Formula, Symmetry, Case, Theory, Remark, Result
a Ga vacancy near the interface of pseudomorphic Al0.5Ga0.5N on GaN(0001), -, "3.6 Å into the GaN from interface 1, the Ga face, (0001), of GaN against Al0.5Ga0.5N, at a site bonded to 4 N, Fermi level at the VBM of GaN, against α-Ga", HSE06 hybrid DFT, one site in one model; a broken-symmetry spin state; a hybrid's energy for a metal is a doubtful reference; not checked against measurements, formation energy (charge +1) 7.14 eV
Rh(100) slab with adsorbed atomic O, -, -, RPBE//rev-vdW-DF2, the same calculation in rev-vdW-DF2 missed its lab check, formation energy (against H2O(g) and H2(g)) 0.68 eV
oxygen interstitial close to the amorphous Al2O3/amorphous In3GaZn2O8 interface, -, "2.8 Å into the amorphous In3GaZn2O8 from interface 1, bonded to 1 In + 1 O + 1 Zn at charge +2, bonded to 1 Al + 2 In + 1 Zn at charge -2, Fermi level at the VBM of amorphous In3GaZn2O8, against O2 molecules", HISS, one site in one model; not checked against measurements, formation energy (charge +1) -1.27 eV
cyclo[C(CH3)CH(O)CHCCH] adsorbed on Ir(100), -, -, rev-vdW-DF2, this method missed its lab check, "formation energy (against CH4(g), H2O(g) and H2(g)) 5.27 eV"
COOH on Ru(10-15) with 8.9 preadsorbed CO per nm², -, supercell area of 1.35 nm², rev-vdW-DF2, "this method missed its lab check on clean surfaces; the layer rearranges into a higher form than its reference, and a lower one may exist; the search may have missed a lower arrangement of the layer", "formation energy (against H2O(g), CH4(g) and H2(g)) 1.35 eV; change in adsorption energy from the clean surface (positive if weaker) 0.59 eV"
SiHI2 on Ni-terminated δ-Ni2Si(100) (b < a < c setting) with 2.9 CH2CHCH2 nm⁻² preadsorbed, -, supercell area of 1.05 nm², rev-vdW-DF2, "this method missed its lab check on clean surfaces; the layer rearranges into a higher form than its reference, and a lower one may exist", "formation energy (against HI(g), SiH4(g) and H2(g)) -2.92 eV"
Ru(PF3)3* on Al/Ru-terminated RuAl(110), -, -, RPBE//rev-vdW-DF2, the same calculation in rev-vdW-DF2 missed its lab check, "formation energy (against Ru(s), HF(g), PH3(g) and H2(g)) -4.70 eV"
Si monovacancy in the vicinity of the Si0.5Ge0.5(001)/SiO2 interface with Si0.5Ge0.5 biaxially strained to the Si lattice parameter, -, "4.9 Å into Si0.5Ge0.5 from interface 1, site bonded to 2 Ge + 2 Si, E_F at the Si0.5Ge0.5 VBM, against Si", r2SCAN meta-GGA, one site in one model; a nearby site is lower; a lower state of another sort isn't counted; not checked against measurements, formation energy (charge -1) 3.12 eV; formation energy (charge -2) 3.39 eV
one C atom replacing Si in the vicinity of the SiO2/4H-SiC(11-20) interface, -, "2.1 Å into the amorphous SiO2 from interface 2, at a site bonded to 4 O, Fermi level at the VBM of 4H-SiC, against graphite and Si", HSE06 hybrid DFT, one site in one model; includes a wider rearrangement of the stack; involves a charge that breaks a bond of the interface's own; not checked against measurements, formation energy (charge -1) 8.91 eV
zinc substituting for hafnium near the interface of amorphous HfO2 on amorphous In3GaZn2O8, -, "depth 2.5 Å in a-HfO2 from interface 2, CN(O) = 7, E_F at the a-In3GaZn2O8 VBM, chemical potentials from hcp Zn and hcp Hf", r2SCAN meta-GGA, one site in one model; includes a wider rearrangement of the stack; not checked against measurements, formation energy (charge 0) 9.60 eV
CH2CHCHN(CH2)CH2 adsorbed on a silicon-terminated NiSi2(111) slab precovered with 7.8 oxygen atoms per nm², -, supercell area of 1.15 nm², optB88-vdW//rev-vdW-DF2, the same calculation in rev-vdW-DF2 missed its lab check on clean surfaces; the surface itself rearranges; the layer rearranges into a lower form than its reference; an adsorbed state may be short-lived; the search may have missed a lower arrangement of the layer; may include a further rebuilding of the surface, "formation energy (against CH4(g), NH3(g) and H2(g)) 5.07 eV; change in adsorption energy from the clean surface (positive if weaker) 0.25 eV"
oxygen vacancy near the interface between HfO2 and Ga-terminated GaAs(001), -, "3.5 Å into the amorphous HfO2 from interface 2, the lower cation-terminated (001) face of GaAs against HfO2, at a site bonded to 2 Hf, Fermi level at the VBM of GaAs, against O2 molecules", HISS, one site in one model; not checked against measurements, formation energy (charge +1) 4.41 eV; formation energy (charge 0) 6.61 eV
near-interface arsenic vacancy at the Al2O3/In0.5Ga0.5As(001) interface with cation termination, -, "7.9 Å into the In0.5Ga0.5As from interface 1, the upper cation-terminated (001) face of In0.5Ga0.5As against Al2O3, at a site bonded to 2 Ga + 2 In, Fermi level at the VBM of In0.5Ga0.5As, against grey As", HISS, one site in one model; not checked against measurements, formation energy (charge +1) 2.44 eV; formation energy (charge 0) 3.41 eV; formation energy (charge -2) 5.74 eV
"CH adsorbed on (112)-oriented, Si-terminated tetragonal WSi2 after predeposition of 14.5 Si atoms per nm²", -, supercell area of 1.24 nm², r²SCAN+rVV10//rev-vdW-DF2, the same calculation in rev-vdW-DF2 missed its lab check on clean surfaces; the search may have missed a lower arrangement of the layer, formation energy (against CH4(g) and H2(g)) 0.37 eV
ZrCpCl adsorbed on Al-terminated D023-ZrAl3(110), -, -, RPBE//rev-vdW-DF2, the same calculation in rev-vdW-DF2 missed its lab check, "formation energy (against Zr(s), CH4(g), HCl(g) and H2(g)) 3.14 eV"
interstitial hydrogen in amorphous indium tin zinc oxide (In:Sn:Zn = 4:1:1), -, "site-averaged, E_F at the CBM, relative to ½H2", HISS, "a learned potential made the glass; not checked against measurements; some of its traps are shallow in r2SCAN, and may ionise in a larger cell", formation energy (charge -1) 0.67 eV
F on O's site in amorphous Ga-Zn oxide (Ga:Zn = 1:1), -, "at an O site originally bonded to Ga at 1.85 Å, Ga at 1.89 Å, Zn at 2.12 Å, Zn at 2.25 Å, Fermi level at the conduction band minimum, against ½F2 and ½O2", r2SCAN meta-GGA, a learned potential made the glass; not checked against measurements; one site in one model, formation energy (charge +1) -0.37 eV; formation energy (charge -1) 0.56 eV
PtOCp adsorbed on Pt(111), -, -, RPBE//rev-vdW-DF2, "the same calculation in rev-vdW-DF2 missed its lab check; an adsorbate's ring lies on the surface, and has nearly left its metal", "formation energy (against Pt(s), CH4(g), H2O(g) and H2(g)) 8.66 eV"
oxygen interstitial close to the amorphous HfO2/amorphous In2O3 interface, -, "1.1 Å into the amorphous In2O3 from interface 2, bonded to 2 In + 1 O at charge +2, bonded to 1 Hf + 3 In at charge -2, Fermi level at the VBM of amorphous In2O3, against O2 molecules", HSE06 hybrid DFT, one site in one model; includes a wider rearrangement of the stack; not converged with the cell's size; not checked against measurements, formation energy (charge -2) 4.46 eV
substitutional F on the O site in amorphous In-Zn-O (In:Zn = 1:2), -, "mean over sites, E_F = E_CBM, vs. ½F2 and ½O2", DD-PBE0, a learned potential made the glass; not checked against measurements; some sites trap no further electrons, formation energy (charge +1) -1.08 eV
C2H5 adsorbed on Mo(110) precovered with 1.1 PhMe per nm², -, supercell area of 1.75 nm², RPBE//rev-vdW-DF2, the same calculation in rev-vdW-DF2 missed its lab check on clean surfaces, formation energy (against CH4(g) and H2(g)) 1.46 eV
AuAl2, Fm-3m, "neutral Al vacancy, rich limits set by the pure elements or spontaneous vacancies, ignoring other compounds", PBEsol on r²SCAN geometries, not checked against measurements, formation energy (Au-rich) 1.24 eV; formation energy (Al-rich) 1.92 eV
V_O defect in the interface region of a-La2O3 on a-HfO2, -, "d = 0.4 Å from interface 2 into a-La2O3, first shell 1 Hf / 3 La, E_F = E_V (a-La2O3), μ ref. O2 molecule", HSE06 hybrid DFT, one site in one model; the defect moves or rebonds away from this site; a lower structure may be missing; not checked against measurements, formation energy (charge +2) -0.71 eV
In on Hf's site near the interface of amorphous HfO2 on amorphous InGa3Zn2O8, -, "5.7 Å into the amorphous HfO2 from interface 2, at a site bonded to 7 O, Fermi level at the VBM of amorphous InGa3Zn2O8, against tetragonal In and hcp Hf", HSE06 hybrid DFT, one site in one model; not converged with the cell's size; a hybrid's energy for a metal is a doubtful reference; not checked against measurements, formation energy (charge +1) 6.61 eV
acac adsorbed on Al-terminated NiAl(100), -, acac: acetylacetonate, RPBE//rev-vdW-DF2, the same calculation in rev-vdW-DF2 missed its lab check, "formation energy (against CH4(g), H2O(g) and H2(g)) 4.12 eV"
"oxygen interstitial defect in a-Ga-Zn-O, Ga/Zn = 2/1", -, "site-averaged, E_F at the CBM, relative to ½O2", HISS, "a learned potential made the glass; not checked against measurements, and a related check on crystals missed", formation energy (charge 0) 1.06 eV; formation energy (charge -2) -2.98 eV
CH3CH(CH3)NC(CH2)NCH(CH2)CH2 adsorbate on a Ni/Si-terminated NiSi(010) slab (bulk axes b < a < c), -, -, r²SCAN+rVV10//rev-vdW-DF2, the same calculation in rev-vdW-DF2 missed its lab check, "formation energy (against CH4(g), NH3(g) and H2(g)) 6.07 eV"
OH on Si-precovered (12.3 Si/nm²) Ru/Si-terminated CsCl-type RuSi(110), -, supercell area of 0.97 nm², RPBE//rev-vdW-DF2, the same calculation in rev-vdW-DF2 missed its lab check on clean surfaces, formation energy (against H2O(g) and H2(g)) -0.50 eV; change in adsorption energy from the clean surface (positive if weaker) -0.36 eV
interstitial hydrogen near the interfaces of SiO2 with the two polar faces of GaN, -, "1.5 Å into the amorphous SiO2 from interface 1, the Ga face, (0001), of GaN against SiO2, bonded to 1 O at charge +1, bonded to 1 Ga at charge -1, Fermi level at the VBM of GaN, against H2 molecules", HSE06 hybrid DFT, "one site in one model; the H stays a proton, with its electrons on the stack's own atoms; not checked against measurements", formation energy (charge 0) 0.31 eV
Si vacancy near the Al2O3/4H-SiC(0001) interface, -, "5.9 Å into the 4H-SiC from interface 1, the Si face, (0001), of 4H-SiC against Al2O3, at a site bonded to 4 C, Fermi level at the VBM of 4H-SiC, against Si", HSE06 hybrid DFT, one site in one model; the defect moves or rebonds away from this site; not checked against measurements, formation energy (charge +2) 4.03 eV; formation energy (charge +1) 5.39 eV; formation energy (charge 0) 7.44 eV